DFT results

GaInPAs [P3m1], neutral In on the As site (InAs) (next to 1 Ga and 3 In), relative to the pure elements, supercell of 32 atoms | SCAN (remark: doubtful: it includes the strain energy of another functional's geometry) | defect formation energy 1.65 eV
Mg2CdZnO4 [P3m1], neutral Li interstitial, 32-atom cell, from the pure elements | PBE | defect formation energy -0.67 eV
PdNiGeSi [Pm], neutral Ge-on-Pd antisite (site 1 of 2), 32-atom cell, from the pure elements | r²SCAN (remark: doubtful: it includes the strain energy of another functional's geometry) | defect formation energy 3.07 eV
PtIrSi₂ [P2₁/m], neutral Pt on the Ir site (PtIr), relative to the pure elements, supercell of 32 atoms | PET-OMAD-S (machine-learned potential) | defect formation energy 0.00 eV
Cu3N [Pm-3m], neutral N vacancy, 32-atom cell, N-rich | PBE (remark: doubtful: it includes the strain energy of another functional's geometry) | defect formation energy 0.18 eV
B20 CoSi [P213], neutral Co vacancy, 32-atom cell, Si-rich | PW91 | defect formation energy 0.21 eV
Cd₃SeTe₂ [P3m1], neutral Te vacancy (VTe) (site 2 of 4), relative to the pure elements, supercell of 36 atoms | LDA (remark: doubtful: it includes the strain energy of another functional's geometry) | defect formation energy 2.84 eV
Ge3Si5 [Pm], neutral Si vacancy (site 4 of 5), 32-atom cell, Ge-rich | PET-OMat-S (machine-learned potential) | defect formation energy 3.27 eV